First-principles data

At the HSE06 level, rhombohedral Y5C in R-3m shows a density of states N(E) averaged over approximately E_F ± 0.4 eV of 0.952 states/eV per atom.

According to HSE06, Ga substituting for Si in Co3Si in I4/mcm (1 in 8) has a density of states N(E) averaged over approximately E_F ± 0.4 eV of 0.244 states/eV per atom, a near-E_F spin polarization of -9.06 %, a net magnetic moment of the simulation cell (spin only) of 38.58 Bohr magnetons and a maximum atom-resolved spin moment of 1.769 Bohr magnetons.

At the r2SCAN level, a neutral oxygen vacancy in cubic YCu6O8 in Fm-3m (60-atom cell, from the pure elements) shows a ΔE_f of 2.35 eV.

According to PBEsol, a neutral platinum vacancy (site 2 of 3) in tetragonal Ba2Pt4NiGe3 in P-4m2 (30-atom cell) has a density of states N(E) averaged over approximately E_F ± 0.4 eV of 0.746 states/eV per atom.

According to PBEsol, tetragonal TiNbSb in I4mm has an E_form of -0.38 eV atom⁻¹.

According to PBEsol, a neutral lead self-interstitial in monoclinic Pb6SSe3Te2 in C2/m (36-atom cell, from the pure elements) (remark: doubtful) has a ΔE_f of 2.19 eV.

According to optB88-vdW, tetragonal YB2C2 in I4/mcm has a density of states N(E) averaged over approximately E_F ± 0.4 eV of 0.176 states/eV per atom.

According to r2SCAN, a (100)-oriented tetragonal ScNbSi surface in P4/nmm (5.8 Å film) (remark: doubtful) has a density of states N(E) averaged over approximately E_F ± 0.2 eV of 1.131 states/eV per atom.

At the r2SCAN level, a neutral Ge-on-Ir antisite in SrMgIrGe2 in I-4m2 (25-atom cell) shows a density of states N(E) averaged over approximately E_F ± 0.4 eV of 0.408 states/eV per atom.

According to r²SCAN-L, Cu3Au-type PtCu3 has a density of states N(E) averaged over approximately E_F ± 0.4 eV of 0.496 states/eV per atom.

At the LDA level, a two-dimensional (2D) nanosheet of rhombohedral SnAs (tin arsenide) in R3m (2 layers) shows a computed E_g of 0.38 eV.

According to r²SCAN+D3(BJ), a two-dimensional (2D) nanosheet of monoclinic HfTaTi2Se8 in Cm (1 layer) has an energy of cleavage of 0.41 J/m2.

According to HISS, trigonal Y3CuAl3Ge2 in P31m has a density of states N(E) averaged over approximately E_F ± 0.4 eV of 0.306 states/eV per atom.

At the r²SCAN+rVV10 level, a (10-10)-oriented hexagonal rhodium monoboride surface (11.6 Å film) (remark: doubtful: it includes the strain energy of another functional's geometry) shows a surface energy σ of 2.91 J/m2.

According to r2SCAN, a neutral In interstitial in Ag5ZnIn in P4/mmm (28-atom cell) (remark: doubtful: a label or description may not fit the structure that was computed) has a maximum host-atom displacement Δr_max of 2.910 Å.

According to WC, rhombohedral Sc2Cu3Ga in R-3m has a density of states N(E) averaged over approximately E_F ± 0.4 eV of 0.846 states/eV per atom.

At the r²SCAN+D3(BJ)-ATM level, a (11-20)-oriented trigonal Ti2SnO6 surface in P-31m (10.0 Å film) shows a surface energy σ of 1.40 J/m2.

According to vdW-DF-C09, tetragonal LaIrAuGa2 in P4/nmm has a computed E_g of 0.00 eV.

According to BLYP, Ba2Cu4Zn5 in C2/m (remark: doubtful: it includes the strain energy of another functional's geometry) has an E_form of -0.16 eV atom⁻¹.

At the MACE-MPA-0 (machine-learned potential) level, monoclinic Sr2PbSn3Se9 in C2 shows a highest Γ-point phonon frequency of the simulation cell of 163.2 cm^-1 and a mixing energy relative to PbSnSe3 and SrSnSe3 in the Amm2 structure of 0.564 meV per atom.

According to HSE06, a (11-20)-oriented trigonal YAgS2 surface in P3m1 (6.0 Å film) has an ionization potential of 5.63 eV.

At the LDA level, monoclinic ZrPtSSe3 in Cm (remark: doubtful: the gap is so narrow that the bands may be inverted) shows an electron effective mass of 0.45 m_e.

At the HSE06 level, CaIrO3-type magnesium metagermanate shows an E_form of -2.06 eV atom⁻¹. Experiment gives MgGeO3 (phase not stated) a formation enthalpy of -1208.3 kJ/mol, or -2.5046 eV/atom (298 K).

At the r²SCAN+SOC level, a (100)-oriented tetragonal SrScSb surface in P4/nmm (9.0 Å film) (remark: doubtful: it includes the strain energy of another functional's geometry) shows a surface energy σ of 0.81 J/m2.